We ran DFT-HSE06 on Pt on Si's site next to interstitial O in diamond cubic Si (space group Fd-3m) (charge +1, spin 1/2, about Cs symmetry, nucleus: Si with 3 Si at 2.36 to 2.39 Å and 1 Pt at 2.37 Å, 2.37 Å from the atom with the most spin, mean of 2 alike) (remark: probably depends on the cell's size; the isotropic part lacks core polarization) and found that its ²⁹Si isotropic hyperfine coupling constant is -12.4 MHz and its A_dip(²⁹Si) (A∥ = A_iso + 2A_dip) is -9.40 MHz.
When an O vacancy near the interface of amorphous HfO2 on amorphous Al2O3 (0.5 Å into the amorphous HfO2 from interface 2, at a site bonded to 1 Al + 3 Hf) is calculated with DFT-HSE06 (remark: one site in one model; a metastable level; not converged with the cell's size; this method missed its lab check), the (-1/-2) charge transition level above the a-HfO₂ VBM is 3.85 eV, the E_C − E_t (-1/-2, a-HfO₂) is 1.70 eV, the (-1/-2) charge transition level above the a-Al₂O₃ VBM is 3.61 eV and the E_C − E_t (-1/-2, a-Al₂O₃) is 1.83 eV.
When the reaction [C4H9O3P]H* + RuCp2 → [C4H9O3P]Ru(C5H5)* + CpH (RuCp2 = bis(cyclopentadienyl)ruthenium) at a full inhibitor layer of butylphosphonic acid (bound by BuPO3H2 → PC4H10O3* + ½ H2; 5.4 per nm²), less one molecule per cell, on bare Cu(111) (1.48 nm² cell, gas at 10 Pa) is calculated with transition-state theory on r2SCAN+rVV10 (remark: not checked against measurements; the reference layer relaxed to a lower form; with estimated vibrations), the Arrhenius activation energy for desorption of the gaseous product at 250 °C is 1.59 eV, the log10 A (s⁻¹) for desorption of the gaseous product at 250 °C is 16.4 and the log10 of the rate coefficient for desorption of the gaseous product in s⁻¹ at 250 °C is 1.2.
We ran DFT-HSE06 on nitrogen incorporated in place of oxygen in a low-density amorphous InGaZnO₄ network (mass density 5.24 g/cm³) (O site, pre-defect bonds 1.81/1.86 Å to Ga and 2.00 Å to Zn, E_F = E_C, vs. ½N₂ and ½O₂) (remark: a learned potential made the glass; not checked against measurements, and a related check on crystals missed; one site in one model; includes a lasting rearrangement of the glass) and found that its formation energy at charge +1 is 6.11 eV.
When rocksalt lanthanum monosulphide (space group Fm3̄m) (relaxed using the r2SCAN functional) is calculated with LAK (remark: without dispersion, so weakly bound layers or chains may lie too far apart), the ρ₀λ product (constant mean free path approximation) is 11.4 ×10⁻¹⁶ Ω m².
When the reaction AlH3(N(CH3)3)* → AlH3* + N(CH3)3* on Al/Ni-terminated NiAl(110) precovered with 3.2 CH2CHCH2 per nm² (0.94 nm² cell) is calculated with harmonic transition-state theory on r2SCAN+rVV10//rev-vdW-DF2 (remark: the same calculation in rev-vdW-DF2 missed its lab check on clean surfaces' barriers; only an estimate, as no saddle converged; may be too fast, as any rise to the separated fragments isn't counted), the lg(k_fwd/s⁻¹) at 200 °C is 7.8, the lg(k_fwd/s⁻¹) at 300 °C is 8.9, the lg(k_fwd/s⁻¹) at 400 °C is 9.6 and the log₁₀ of the reaction probability per gas-surface collision at 300 °C, without blocking by the layer is 0.0.
We ran r2SCAN+rVV10 on monoclinic Hf₀.₅Zr₀.₅O₂, space group P21/c, doped with gallium (6.25% of cation sites) and containing 1.56% compensating oxygen vacancies (film constrained in plane to the (001) net of the polar phase, biaxially strained by 0%, own lowest-energy orientation, alloy modeled by one Hf₁₅Zr₁₅Ga₂O₆₃ SQS) and found that its effective coordination number of gallium is 5.2, its mean bond length of gallium atoms is 1.993 Å, its effective coordination number of hafnium is 6.6, its mean bond length of hafnium atoms is 2.124 Å, its effective coordination number of zirconium is 6.6 and its mean bond length of zirconium atoms is 2.132 Å.
We ran r2SCAN+rVV10 on tetrakis(tert-butoxo)hafnium adsorbed on a full inhibitor layer of butanal (bound by butanal → C4H7O* + ½ H2; 3.8 per nm²), less one molecule per cell, on clean Ru(0001) surface (surface cell area 1.57 nm²) (remark: the inhibitors move aside, over an unknown barrier) and found that its smallest separation between an Hf atom of the molecule and an H atom of an inhibitor is 3.00 Å, its precursor Hf height above the top non-hydrogen atom of the undisturbed layer is 2.0 Å and its net Bader charge of the adsorbed molecule is 0.02 e.
When 4H-SiC:Sn (P63mc, [Sn] = 1.0×10²¹ cm⁻³, 2.08% of Si sites) (ordered neutral h-site dopants, 4 C neighbors, undoped-host lattice (r2SCAN), site sym. 3m, w/o SOC) is calculated with TASK on r2SCAN geometries (remark: the same calculation in HSE06 missed its lab check; another form is close in energy, and other methods may prefer it), the calculated shift in bandgap energy from the undoped to the doped crystal (host-like band edges) is 0.010 eV.
We ran HSE06//r2SCAN+rVV10 on Cl-substituted anatase TiO₂(101), with 0.9 O/nm² of the initially bare surface replaced by 2 Cl per O (1.16 nm² supercell) and found that its slab VBM vs. vacuum is -8.55 eV and its conduction band edge position of the slab vs. vacuum is -5.07 eV.
When As on Ge's site next to interstitial H in diamond-cubic Ge (space group Fd-3m) (at the measured lattice, charge 0) is calculated with DFT-r2SCAN (remark: such values missed their lab check; one k-point can split like atoms by about 0.3 eV), the Ge 2p E_B(defective) − E_B(pristine) in the initial-state picture for an atom 0.7 Å from the defect centre is -0.47 eV, the initial-state Ge 2p core-level binding-energy shift relative to the perfect crystal, averaged over 3 atoms 2.6 Å from the defect center is -0.14 eV, the mean Ge 2p BE shift vs. defect-free bulk in the initial-state approximation (3 atoms 4.0 Å from the defect centre, lower-valued of 2 groups at this distance) is -0.11 eV, the mean Ge 2p BE shift vs. defect-free bulk in the initial-state approximation (3 atoms 4.0 Å from the defect centre, higher-valued of 2 groups at this distance) is 0.22 eV, the mean Ge 2p BE shift vs. defect-free bulk in the initial-state approximation (3 atoms 4.7 Å from the defect centre, lower-valued of 2 groups at this distance) is -0.03 eV and the initial-state ΔE_B(Ge 2p) w.r.t. perfect crystal (one atom at r = 4.7 Å from defect center, higher-valued of 2 site types at this r) is 0.04 eV.
When In on C's site in 4H-SiC (space group P63mc) (4H polytype, hexagonal (h) C site, charge +1, 2 unpaired electrons, no free-carrier scattering, 1e20 defects/cm³, averaged over directions) is calculated with HSE06 (partly with r2SCAN force constants) + T-matrix and Boltzmann transport (remark: the same calculation in r2SCAN missed its lab check on dopants that give free carriers; the defect's scattering is probably a little low; leaves out scattering by the defect's spin or reorientation; from a small supercell, whose images affect the defect strongly), the 200 K lattice thermal conductivity is 177 W m-1 K-1, the 400 K lattice thermal conductivity is 102 W m-1 K-1 and the 600 K lattice thermal conductivity is 77.2 W m-1 K-1.
We ran CCSD(T)//ωB97X-D3(BJ) on the CuI⁻ + CuI product channel of electron attachment to [CuI]2 in the gas phase (remark: not checked against measurements) and found that its thermochemical reaction threshold ΔE(0 K) is 1.13 eV.
We ran PBE0-D3(BJ) on gaseous SiF3(OMe) and found that its magnitude of the dipole moment is 2.44 D, its orbital energy of the HOMO is -9.45 eV, its calculated HOMO-LUMO separation is 9.11 eV, its ZPVE is 137.7 kJ mol⁻¹, its entropy at 298 K and standard pressure is 352 J/(mol K) and its harmonic frequency of the strongest IR band is 1232 cm⁻¹.
We ran r2SCAN with semicore states on an O atom (bonded to 3 Ga at 1.87 to 1.93 Å) in amorphous ternary oxide containing indium and gallium in a mole ratio of 3 to 1 (defect-free quenched configuration #2) (remark: such values missed their lab check; a learned potential made the glass) and found that its ¹⁷O quadrupolar coupling constant C_Q is 7.34 MHz.
We ran DFT-HSE06 on C_O with added F near the a-Al₂O₃/a-InGaZnO₄ interface (2.8 Å into the a-InGaZnO₄ from interface 1) (remark: one site in one model; includes a wider rearrangement of the stack; an unsure charge correction; not checked against measurements) and found that its E_b(F) referenced to F interstitial 6.3 Å inside a-InGaZnO₄, bound > 0, E_F = E_V of a-InGaZnO₄ is -0.01 eV, its binding energy relative to interstitial F 6.3 Å into amorphous InGaZnO₄, bound positive, midgap Fermi level of amorphous InGaZnO₄ is 1.43 eV and its fluorine binding energy with respect to interstitial F 6.3 Å into amorphous InGaZnO₄ (positive = bound), Fermi level at the conduction-band minimum of amorphous InGaZnO₄ is 1.56 eV.